DFT results

Calculations on an added Si atom (bonded to 3 N at 1.69 to 1.72 Å; 1.3 Å into the GaN from the interface at the Ga face (0001) of GaN) at a Ga dangling bond (backed by three N) with Si in place of the Ga (charge +2; 1.3 Å into the GaN from the interface at the Ga face (0001) of GaN) in a stack of SiO2/GaN (polar faces) with hybrid DFT (HSE06) (remark: one small model of the interface) yield a ground-state IAO charge of Si of 1.49 e.
Calculations on the Te primary knock-on atom (PKA) in antimony telluride (tetradymite structure, bonded to 6 Sb, 140-atom cell at 0 K, at r2SCAN+rVV10's lattice, kicked along [0.66 -1 0.34 -0.02], 48° from pointing at a bonded neighbour, on a line that passes 0.9 Å from the Te atom 4.2 Å ahead, one trajectory after a recoil of 15.7 eV) with RPBE on r2SCAN geometries (remark: not checked against measurements) yield a stored defect energy after relaxation of 3.48 eV.
Calculations on CH2OH on C6H6-precovered Mo(321) (1.2 C6H6/nm²) (1.67 nm² cell) with optB88-vdW//rev-vdW-DF2 (remark: the same calculation in rev-vdW-DF2 missed its lab check on clean surfaces; the clean surface's cell may differ in width) yield a weakening of adsorption relative to the clean surface (positive if weaker) of 0.08 eV.
With rev-vdW-DF2//r2SCAN+rVV10, we obtain for the etch step (*Ge)2(*GeI)GeI + I(g) → (*Ge)2GeI2 + *GeI• (I• breaking the Ge-Ge dimer bond) on I-terminated Ge(100)-(2×1), one I per dimer atom (1.28 nm² cell) (remark: r2SCAN+rVV10 missed its lab check on barriers; a barrierless path may exist; its electronic state is in doubt; semilocal DFT tends to lower or remove radicals' barriers; the product isn't quite the equation's) an ETS − E_intermediate for the reverse step of 0.39 eV.
Calculations on cyclo[C(CH3)CH2CH2CH2CH] adsorbed on Hf/N-terminated HfN(100) with r2SCAN+rVV10//rev-vdW-DF2 (remark: the same calculation in rev-vdW-DF2 missed its lab check) yield a chemisorption or physisorption energy (negative if bound) of -1.51 eV and a formation energy (reference species: CH4(g), H2(g)) of 4.43 eV.
Calculations on intact adsorbed SiMe3Cl on a-HfO2 with F coverage of 6.7 nm⁻² (coverage 0.84 per nm²) with r2SCAN on r2SCAN+rVV10 geometries (remark: one small patch, and a learned potential made the glass; the surface is metastable, as it has a lower form) yield an adsorbate-induced vacuum level shift relative to the adsorbate-free surface of -0.84 eV.
Calculations on the reaction Si-Si + CH3OH → Si-OCH3 + H-Si of one molecule with one Si-Si bond in hydrogenated amorphous silicon carbide (SiC:H) with 42% H (modelled as Si40C44H60) (mean over 3 typical bonds) with rev-vdW-DF2 on r2SCAN+rVV10 geometries (remark: barely checked against measurements; the glass is a bond-switching model; probably about 0.2 eV too low, to judge by coupled cluster on molecules; many such bonds gave no path) yield an ETS (vs. free gas + empty glass) of 2.74 eV and an Ea (from the molecule's lowest state next to the bond) of 1.59 eV.
Calculations on the reaction Ru(acac)2(CO)2* → Ru(CH3C(O)CHC(CH2)O)(acac)(CO)2* + H* on Ru(10-15) precovered with 8.9 H per nm² (1.69 nm² cell, acac: acetylacetonate) with harmonic transition-state theory on r2SCAN+rVV10//rev-vdW-DF2 (remark: the same calculation in rev-vdW-DF2 missed its lab check on clean surfaces' barriers; may be too fast, as any rise to the separated fragments isn't counted) yield a base-10 logarithm of the forward reaction rate constant in s⁻¹ at 200 °C of 8.1, a base-10 logarithm of the forward reaction rate constant in s⁻¹ at 300 °C of 8.8 and a base-10 logarithm of the forward reaction rate constant in s⁻¹ at 400 °C of 9.2.
With LAK on r2SCAN geometries, we obtain for an In atom (neighbours O at 2.08, 2.18, 2.21, 2.28 and 2.31 Å; H at 2.02 Å; nearest metal Zn at 2.96 Å; 2.02 Å from the defect) at an O vacancy with one H 2.0 Å away (charge 0; as H on metal; the missing O was bonded to 2 In and 2 Zn; the metals nearest to the vacant site are In at 2.1 Å, In at 2.2 Å, Zn at 2.2 Å, Zn at 2.4 Å and Zn at 3.4 Å) in amorphous In-Ga-Zn oxide (In:Ga:Zn = 2:1:1) (remark: not checked against measurements; a learned potential made the glass; it may ionize in a larger cell; the isotropic part lacks core polarization; this form is never the stable one in HSE06) a ¹¹⁵In isotropic hyperfine coupling constant of 228 MHz, a smallest-magnitude eigenvalue of the In-115 hyperfine matrix of 218 MHz, a ¹¹⁵In HFCC (intermediate-magnitude principal component) of 218 MHz and a largest-magnitude principal value of the ¹¹⁵In hyperfine tensor of 248 MHz.
Calculations on atomic Cl on NiSi2(111), Si termination, precovered by 13.0 Si per nm² (1.15 nm² cell) with rev-vdW-DF2 (remark: this method missed its lab check on clean surfaces) yield a chemisorption or physisorption energy (negative if bound) of -3.55 eV and a weakening of adsorption relative to the clean surface (positive if weaker) of 0.02 eV.
Calculations on the reaction H2* → 2 H* on Al-terminated Al3Ti(110) precovered with 21.4 H per nm² (1.4 nm² cell) with harmonic transition-state theory on r2SCAN+rVV10//rev-vdW-DF2 (remark: the same calculation in rev-vdW-DF2 missed its lab check on clean surfaces' barriers; the barrier may be too high, as the path starts above the reactants' lowest state; the layer rearranges into a higher form than its reference, and a lower one may exist; DFT didn't follow the whole path) yield a base-10 logarithm of the forward reaction rate constant in s⁻¹ at 200 °C of -4.1, a base-10 logarithm of the forward reaction rate constant in s⁻¹ at 300 °C of -1.6, a base-10 logarithm of the forward reaction rate constant in s⁻¹ at 400 °C of 0.2 and a log10 of the reactive sticking coefficient at 300 °C, neglecting site blocking by the layer of -14.0.
Calculations on the (F_i–O_F) defect complex in calcium fluoride (space group Fm-3m) (charge -1, C3v symmetry, local vibrational mode: the 2nd highest of 3, 2-fold degenerate) with DFT (r2SCAN) (remark: may lie within the host's longitudinal optical band) yield a fraction of the mode's kinetic energy on the highest-share of the 3 F atoms 2.47 Å from the defect's F of 0.24, a fractional contribution of the defect's fluorine atom to the kinetic energy of the mode of 0.15, a share of the mode's kinetic energy on an F 2.47 Å from the defect's F, the 2nd highest in share of 3 such of 0.15, a share of the mode's kinetic energy on an F 2.47 Å from the defect's F, the 3rd highest in share of 3 such of 0.15, a kinetic energy distribution (KED) fraction of the mode for F at 2.57 Å from the defect F (higher-share atom of 2) of 0.03 and an E_kin(atom)/E_kin(mode) for F at 2.57 Å from the defect F (smaller ratio of 2 such atoms) of 0.02.
With DFT (LDA), we obtain for Hf0.5Zr0.5O2 (polar orthorhombic, No. 29) doped with Ca and W on 3.12% and 3.12% of the cation sites respectively (stress-free, one quasi-random Hf15Zr15CaWO64 cell, uniform polarization reversal with oxygen crossing the cation planes, through Pbcm) (remark: the same calculation in r2SCAN+rVV10 missed its lab check; real films switch at far lower fields) an Ec (intrinsic, max. path slope, forward) of 17.4 MV/cm and an intrinsic coercive field from the maximum slope of the switching path, backward of 19.0 MV/cm.
Calculations on randomly placed Lu atoms on Si sites in LuSi (space group Cmcm) (6.2 per 100 lattice sites, or 12% of the Si sites, atoms at rest, averaged over directions) with LDA + Kubo-Greenwood on PBEsol geometries (remark: many defects may have changed form on relaxing; a cell changed shape, which a film might not allow) yield a residual resistivity ρ0 of 161 uOhm cm and a residual resistivity per unit defect concentration of 26 μΩ cm per % of sites.
Calculations on In substituting for Hf near the a-HfO2/a-InGaZn4O7 interface (0.6 Å into the amorphous HfO2 from interface 2, at a site bonded to 7 O) with HISS (remark: one site in one model; involves a charge at which the stack's own anions bond to each other; not converged with the cell's size; the same calculation in HSE06 missed its lab check) yield a disproportionation energy U_eff for 2 D^q → D^(q+1) + D^(q−1), q = 0 of -1.24 eV.
With DFT (r2SCAN), we obtain for an O atom (bonded to 2 Ga and 1 Zn at 1.85 to 1.97 Å) in amorphous GaZnO_x (Ga/Zn = 1/5) (defect-free, quenched sample 5) (remark: such values missed their lab check; a learned potential made the glass) a ¹⁷O QCC (C_Q) of 5.44 MHz and a quadrupolar asymmetry of 0.75.